{"formula": "RuCoNaCl6", "sg": "C2, no. 5", "xc": "r2SCAN+U", "high-frequency edge of the phonon DOS [cm⁻¹]": 328, "maximum ω_LO(Γ) [cm⁻¹]": 326, "phonon band centre [cm⁻¹]": 178, "Debye temperature from the mean phonon frequency [K]": 342, "max. phononic bandgap width [cm⁻¹]": 21, "energy of zero-point lattice vibrations [meV atom⁻¹]": 33.2}
{"formula": "CdCl2-type NiI2", "sg": "R-3m, no. 166", "xc": "r2SCAN+U+rVV10", "magnetic moment per atom [Bohr magnetons per atom]": 0.0}
{"formula": "ZnPd2PtO6", "sg": "Cmmm", "case": "at 600 K", "xc": "r2SCAN", "100 × F_cubic/F_harmonic at classical thermal displacements": 18, "% of heat-carrying phonon scattering from 4ph processes": 17, "coherences' conductivity κ_C as a percentage of total lattice thermal conductivity": 5}
{"formula": "RhF4", "sg": "Fdd2, no. 43", "xc": "PBEsol+U", "maximum longitudinal piezoelectric stress coefficient [C m⁻²]": 0.23, "largest longitudinal piezoelectric charge coefficient [pC/N]": 8.3, "max. piezo charge constant d (shear mode) [pC/N]": 6.8, "hydrostatic d coefficient magnitude [pC/N]": 7.7, "maximum longitudinal piezoelectric voltage coefficient g_33* [mV m/N]": 238, "largest electromechanical coupling k_t² [%]": 5.1}
{"formula": "CoNiSrF6", "sg": "P-31c, no. 163", "xc": "r2SCAN+U", "specific heat at constant volume at 298 K [J/(g K)]": 0.610}
{"formula": "Bi4FeAl7O18", "sg": "P2", "xc": "r2SCAN+U and HSE06", "strongest IR peak position [cm⁻¹]": 692, "intensity of the strongest infrared line [km/mol]": 2901, "total infrared intensity [km/mol]": 25848, "maximum polar LO phonon wavenumber [cm⁻¹]": 952}
{"formula": "BiIn2SbO8", "sg": "Cmmm", "xc": "r2SCAN", "single-axis rms displacement u_rms (Bi, 0 K) [Å]": 0.027, "single-axis rms displacement u_rms (In, 0 K) [Å]": 0.032, "single-axis rms displacement u_rms (Sb, 0 K) [Å]": 0.029, "single-axis rms displacement u_rms (O, 0 K) [Å]": 0.057}
{"formula": "Ti2TeSe6", "sg": "C2/m, no. 12", "xc": "HSE06 + spin-orbit coupling", "undoped Seebeck coefficient along the best-conducting direction at room temperature [uV/K]": -230, "undoped Seebeck coefficient along the best-conducting direction at 600 K [uV/K]": -103, "undoped Seebeck coefficient along the best-conducting direction at 900 K [uV/K]": -39, "S (undoped, second-best conducting axis, 300 K) [uV/K]": 427, "S (undoped, second-best conducting axis, 600 K) [uV/K]": 210, "S (undoped, second-best conducting axis, 900 K) [uV/K]": 128}
{"formula": "YMgCuP2", "sg": "P3m1", "case": "electrons", "xc": "HSE06 + spin-orbit coupling", "Seebeck coefficient α for a doping density of 1e+18/cm³ at 900 K [uV/K]": -220, "Seebeck coefficient α for a doping density of 1e+19/cm³ at 900 K [uV/K]": -470, "Seebeck coefficient α for a doping density of 1e+20/cm³ at 900 K [uV/K]": -291, "Seebeck coefficient α for a doping density of 1e+21/cm³ at 900 K [uV/K]": -133}
{"formula": "CrAlGeO6", "sg": "P42nm, no. 102", "case": "at 600 kelvin", "xc": "r2SCAN+U", "frequency ω at which the normalized cumulative κ_L reaches 50% [cm⁻¹]": 105, "frequency ω at which the normalized cumulative κ_L reaches 90% [cm⁻¹]": 318}
{"formula": "C12H24INaO6", "sg": "R-3", "xc": "HSE06", "electronic dielectric constant": 2.46, "index of refraction (n)": 1.57, "optical anisotropy Δn": 0.037, "electronic zero-frequency reflectivity R(0)": 0.049, "electronic polarisability [Å³ per formula unit]": 31.3}
{"formula": "perovskite TiNdO3", "xc": "r2SCAN+U", "cell volume per atom [Å^3/atom]": 12}